Crystal; Space group; System; Theory; Ionization energy [eV]
Fr2NbSeBr5; I4mm; (100) surface, 15.1 Å film; HSE12; 7.0